DFT results

PBE+D3(BJ) predicts that the Zn$_3$O$_2$S (100) surface (#44) (6.9 Å slab) has a surface energy γ of 0.81 J/m2.

r2SCAN predicts that BaSrSi4 (C2221) has a formation energy per atom of -0.43 eV/atom.

HSE06@PBE predicts that the wurtzite cadmium selenide (10$\bar{1}$0) surface (7.5 Å slab) has an ionization energy of 6.21 eV. When CdSe (wurtzite, P63mc) is measured, the ionisation energy is 6.62 eV (photothreshold).

PBE predicts that the PtAs (11$\bar{2}$0) surface (#194) (3.9 Å slab) (remark: doubtful: it includes the strain energy of another functional's geometry) has a surface energy γ of 0.26 J/m2.

r2SCAN gives InAl$_2$N$_2$P (#156) a unit cell dimension a of 3.482 Å, a c-axis lattice parameter of 8.702 Å, a volumetric mass density of 4.139 g/cm3, an average nearest-neighbour interatomic distance of 2.048 Å and a shortest interatomic contact of 1.868 Å.

PBE gives the ZrAgGe (001) surface (#139) (7.2 Å slab) a work function Φ of 3.79 eV.

PBE gives a neutral Te-on-Pt antisite in PtTe2 (P-3m1) (27-atom cell, Pt-rich) (remark: doubtful) a defect formation enthalpy ΔH$_f$ of 2.41 eV.

PBE predicts that the MgCdHg$_3$S$_5$ (100) surface (#44) (6.2 Å slab) has an ionization energy of 5.43 eV.

LAK gives Pd$_5$CdAs (#123) a mean density of states in a window of roughly ±0.4 eV centred on E$_F$ of 0.354 states/eV per atom.

WC gives AlB$_3$P$_4$ (#215) (remark: doubtful: it includes the strain energy of another functional's geometry) a ΔE$_{mix}$ vs. F$\bar{4}$3m BP and F$\bar{4}$3m AlP of 258.0 meV atom⁻¹.

PBE gives a (0001) film of Sb (about 15 Å thick) a mean density of states in a window of roughly ±0.2 eV centred on E$_F$ of 0.114 states/eV per atom.

SevenNet-l3i5 (machine-learned potential) predicts that Sn substituting for As in PbAs2O6 (P-31m) (1 in 6) has an energy of substitution of -0.17 eV.